Computed values

Crystal	Symmetry	System	Theory	Remark	Result
CH3C(C)C(C)CH3(a) → CH3C(C)C(C)CH2(a) + H(a) on the Ru(10-11) facet	-	-	harmonic transition-state theory on rev-vdW-DF2	this method missed its lab check on barriers	log10 of the forward rate constant in s⁻¹ (200 °C) 4.7; log10 of the forward rate constant in s⁻¹ (300 °C) 6.1; log10 of the forward rate constant in s⁻¹ (400 °C) 7.0; log10 of the backward rate constant in s⁻¹ (300 °C, per site at unit coverages) 6.1
gas-phase Ru(OH)3⁺ production via e⁻ + Ru(OH)4 → Ru(OH)3⁺ + OH + 2e⁻	-	-	ωB97M-V//ωB97X-D3(BJ)	not checked against measurements	thermochemical threshold energy at 0 K 11.40 eV
ZnO:Sn (P6₃mc) with [Sn] = 8.8×10²⁰ cm⁻³ (2.08% of Zn sites)	-	periodic array of neutral dopants, at the undoped r2SCAN lattice, no spin-orbit coupling	r2SCAN	not checked against measurements	calculated mean energy of the impurity band in the gap (above the valence band edge) 1.54 eV; calculated bottom of the impurity band in the gap (above the valence band edge) 0.91 eV; calculated top of the impurity band in the gap (above the valence band edge) 1.70 eV; filling of the impurity band in the gap 100 %; share on Sn of the impurity band in the gap 20 %; share on Sn's neighbors of the impurity band in the gap 37 %
pseudomorphic Fe/Ag(110)	-	-	RPBE	the same calculation in r2SCAN+rVV10 missed its lab check on wetting; two layers have merged into one denser, buckled layer	energy per atom to add monolayer 2 from the unstrained bulk metal 0.49 eV; energy per atom to add monolayer 3 from the unstrained bulk metal -0.19 eV
Al2O3 in the amorphous state	-	one H2 molecule	r²SCAN on r²SCAN+rVV10 geometries	not checked against measurements; a learned potential made the glass	barrier to permeation (highest point of the easiest path through the glass, relative to the free gas, median over 5 cells) 2.14 eV; barrier to diffusion (highest point of the easiest path through the glass, relative to the lowest site, median over 5 cells) 1.84 eV
AlCl* + H* → Al* + HCl* on the Mo(321) surface	-	-	harmonic transition-state theory on RPBE//rev-vdW-DF2	no saddle, and the path may rise further	log10 of the forward rate constant in s⁻¹ (200 °C, per site at unit coverages) -10.5; log10 of the forward rate constant in s⁻¹ (300 °C, per site at unit coverages) -6.1; log10 of the forward rate constant in s⁻¹ (400 °C, per site at unit coverages) -3.0
a-InGaZnO (In:Ga:Zn = 1:3:2)	-	In atom (bonded to 5 O; to 6 O without the defect; 3.96 Å from the defect) at an O vacancy (charge +2; the missing O was bonded to 1 In and 3 Ga; nearest metals Ga at 2.2 Å, In at 2.3 Å, Ga at 2.5 Å, Ga at 2.6 Å and Ga at 3.0 Å)	r2SCAN	such values missed their lab check, which had only other elements; a learned potential made the glass	quadrupole coupling C_Q of ¹¹⁵In 153 MHz; field-gradient asymmetry η 0.82
CH3-functionalized a-SiO2 with 4.1 Si-CH3 sites per nm²	-	O atom (in C11H20O2; bonded to C, and to Si of the surface; accepting an H bond from O) of reacted 2,2,6,6-tetramethyl-3,5-heptanedione (enol) (turned into C12H23O2 (with CH3 from the slab, on Si)), coverage 0.34 per nm²	HSE06 ΔSCF on r²SCAN+rVV10 geometries	its lab check passed, but had no case like this; one small patch, and a learned potential made the glass; other products may be lower	core-level O 1s binding energy (from the vacuum level of the adsorbate-free surface, calibrated to one measured line) 537.09 eV; core-level O 1s binding-energy shift (relative to the substrate's own line) -0.19 eV
layered hexagonal AlN doped with 25 cat% Er, held flat	-	stress-free, one quasi-random Al36Er12N48 cell	r²SCAN+rVV10	-	mean Bader charge of Al 2.50 e; mean Bader charge of Er 1.89 e; mean Bader charge of N -2.35 e
gas-phase dissociation Me2NNH2 → CH3N(CH2)NH2 + H	-	parent molecule: 1,1-dimethylhydrazine	PBE0-D3(BJ)//ωB97X-D3(BJ)	not checked against measurements	bond dissociation energy at 0 K 3.76 eV
4H-SiC	P63mc	C on Si's site next to interstitial C, 4H polytype, charge +2, Cs symmetry, local vibrational mode: the 3rd highest of 5	RPBE at r²SCAN's lattice	-	harmonic wavenumber 1148 cm-1
SrF2(111)	-	ligand transfer F* + Si(CH3)4 → CH3* + SiF(CH3)3, which hands CH3 to a top Sr atom (originally bonded to 7 F), 1.29 nm² cell	ωB97M-V//r²SCAN+rVV10	not checked against measurements	adsorption energy before reaction (negative if bound) -0.37 eV; reaction energy (from the separated reactants to the separated products) 1.49 eV; reaction energy (from the separated reactants to the adsorbed products, before desorption) 0.95 eV; desorption energy of the gaseous product 0.54 eV
Al	Fm-3m	Si-F pair (Si on Al's site and F off-centre on a vacant Al site), 108-site supercell	RPBE on rescaled r²SCAN geometries	the same calculation in r2SCAN missed its lab check on indium's pairs in Cu and Ag; takes r2SCAN's k-mesh correction, which is too large for this functional; may include binding to the vacancy beside F	binding energy (of the most stable configuration found, positive if they attract) 0.075 eV
amorphous WO3 with 4.1 × 10¹⁴ OH/cm² (model of W native oxide)	-	(dimethylamino)trimethylsilane adsorbed, 1.46 nm² cell	ωB97M-V//r²SCAN+rVV10	not checked against measurements; one patch of a glass that a learned potential made	molecular adsorption energy (negative if bound) -0.90 eV
the gas-phase reaction Hf(CH3O)(MeCp)2(CH3) + Si(NH2)4 → Hf(MeCp)2(CH3)(NH2) + Si(NH2)3(OCH3)	-	second reactant: a molecular model of an amino group; surface modeled: silicon nitride	r²SCAN-D4//ωB97X-D3(BJ)	not checked against measurements	reaction enthalpy at 298 K 18.2 kJ/mol
the gas-phase reaction [Sc(SiH3)3]2 → 2 Sc(SiH3)3	-	-	a collision-limit estimate on CCSD(T)//PBE0-D3(BJ)	not checked against measurements	log10 of an upper bound on the high-pressure rate constant in s⁻¹ (200 °C) -16.7; log10 of an upper bound on the high-pressure rate constant in s⁻¹ (300 °C) -9.8; log10 of an upper bound on the high-pressure rate constant in s⁻¹ (400 °C) -4.9
bare W(110)	-	isopropoxodimethylaluminium adsorbed on a full inhibitor layer of acetylacetone (enol) (bound by Hacac → C5H7O2* + ½ H2; 2.7 per nm²), less one molecule per cell,, 1.48 nm² cell	r²SCAN+rVV10	-	shortest distance from the molecule's O to the surface's W 2.13 Å; shortest distance from the molecule's Al to the surface's W 2.72 Å; height of the precursor's Al above the undisturbed layer's top heavy atom -1.0 Å
InGaZnO4 (amorphous, low density, 4.75 g/cm³)	-	O atom (bonded to 1 Ga and 3 Zn; 2.98 Å from the defect) at an O vacancy (charge 0; the missing O was bonded to 1 In, 1 Ga and 1 Zn; nearest metals In at 1.5 Å, Zn at 1.7 Å, Ga at 2.7 Å, Zn at 2.9 Å and Zn at 3.5 Å)	r2SCAN	not checked against measurements; a learned potential made the glass; includes a lasting rearrangement of the glass; with the core hole its sign may differ	initial-state O 1s binding-energy shift (relative to its element's mean in the defect-free film) -0.21 eV; initial-state O 1s binding-energy shift (relative to the same atom without the defect) -0.08 eV
bilayer of MoSSe (Se-Mo-S from the bottom) on MoSe2 midway between AbA BaB and AbA CbC stacking	-	sites lettered from the bottom, anions in capitals, strained to a common lattice	rev-vdW-DF2	not checked against measurements	electrostatic potential step (vacuum above minus below) -734.7 mV
the reaction TaCl3* → TaCl2* + Cl* on Al-terminated Al3Ta(110)	-	-	rev-vdW-DF2	-	Ta-Cl distance in the transition state (breaking bond) 3.59 Å; magnitude of the transition state's imaginary frequency (rigid slab) 70 cm-1; net Bader charge on the adsorbate in the transition state -1.58 e; zero-point correction to the forward barrier -0.01 eV
missing O atom with N added, near the boundary of amorphous Al2O3 on amorphous InGa3Zn2O8	-	0.8 Å into the amorphous InGa3Zn2O8 from interface 2	HSE06	one site in one model; this method missed its lab check	isotropic N-14 hyperfine coupling of the atom with the most spin (charge state +2) 37.6 MHz
Σ19 (331)[1-10] symmetric tilt grain boundary in rock-salt TiN	-	-	r2SCAN	-	shortest N-N distance 2.69 Å; shortest N-Ti distance 1.98 Å; shortest Ti-Ti distance 2.78 Å
reaction SiH2SiH2* → 2 SiH2* on Ni-terminated δ-Ni2Si(100) (axes b < a < c)	-	-	r²SCAN+rVV10//rev-vdW-DF2	not checked against measurements	reaction energy (each species adsorbed separately) -0.06 eV
CH3NCH2 on the (111) surface of copper	-	-	optB88-vdW//rev-vdW-DF2	the same calculation in rev-vdW-DF2 missed its lab check on binding energies	harmonic free energy of adsorption at 10 Pa (200 °C) 0.40 eV; harmonic free energy of adsorption at 10 Pa (300 °C) 0.64 eV; harmonic free energy of adsorption at 10 Pa (400 °C) 0.88 eV
cubic Y2O3	Ia-3	Ge_Y center, charge -1, on the Y site with 6 O at 2.28 Å, atom: O with 1 Ge at 2.01 Å and 3 Y at 2.26 to 2.33 Å, 2.0 Å from the defect	r2SCAN	-	Bader charge of O (ground state) -1.43 e; change in the Bader charge of O (from the perfect crystal) 0.04 e
clean RuAl(110)	-	Sn atom (bonded to 4 N, and to 2 Al and 2 Ru of the surface) of intact adsorbed Sn(NMe2)4, coverage 1.00 per nm²	r²SCAN+rVV10	partly dissociated, with a bond stretched by over 18%; at best metastable, as a reacted form is lower	shortest bond length Sn-N 2.06 Å; longest bond length Sn-N 2.43 Å; bond length Sn-Al (to the surface) 2.89 Å; shortest bond length Sn-Ru (to the surface) 2.92 Å; longest bond length Sn-Ru (to the surface) 2.93 Å; height above the adsorbate-free surface's top heavy atom 2.3 Å
oxidative addition reaction MoBr4 + H2 → MoH2Br4 in the gas phase	-	-	ωB97X-D3(BJ)	-	transition-state entropy at 298 K and 1 bar (relative to the separated reactants, singlet path) -125.2 J/(mol K); zero-point contribution to the transition-state enthalpy (relative to the separated reactants, singlet path) 16.1 kJ/mol
Ta(NH2)(HI)I3 on N-terminated ε-TaN(10-11)	-	-	rev-vdW-DF2	some starts fell apart, so it may be short-lived	shortest bond from adsorbate Ta to surface N 1.95 Å; shortest bond from adsorbate Ta to surface Ta 2.96 Å; shortest bond from adsorbate I to surface Ta 2.87 Å; shortest bond from adsorbate N to surface Ta 2.21 Å; longest Ta-I bond length within the adsorbate 3.06 Å; I-H bond length within the adsorbate 1.66 Å
layered hexagonal AlN co-doped with 8.33 cat% Ca and 8.33 cat% Si, held flat	-	clamped to the wurtzite phase's (0001) plane at 0% biaxial strain, one quasi-random Al40Ca4Si4N48 cell	HSE06 on r²SCAN+rVV10 geometries	this method missed its lab check	calculated band gap (counting any defect levels) 4.26 eV
the gas-phase dissociation Ga(allyl)Me⁻ → Ga(allyl)⁻ (rearranged) + CH3	-	-	ωB97M-V//ωB97X-D3(BJ)	not checked against measurements	dissociation energy at 0 K 2.52 eV
beryllium–xenon neutral-atom pair in isolation	-	lowest electronic state found, head-on collision, by centre-of-mass energy	scalar-relativistic MP2	not checked against measurements	distance of closest approach (at 1 eV) 2.411 Å; distance of closest approach (at 3 eV) 1.930 Å; distance of closest approach (at 10 eV) 1.520 Å; distance of closest approach (at 30 eV) 1.200 Å; distance of closest approach (at 100 eV) 0.858 Å; distance of closest approach (at 300 eV) 0.605 Å
uncovered (110) surface of TiO2 in the rutile structure	-	etch step CF4(g) → CF3 (on 1 O and 1 Ti) + F (on 1 Ti) (CF4 breaking its C-F bond), 1.15 nm² cell	HSE06-D3(BJ)//r²SCAN+rVV10	not checked against measurements; sensitive to the slab's thickness	adsorption energy before reaction (negative if bound) -0.30 eV; reaction energy (from the separated reactants to the product) -1.61 eV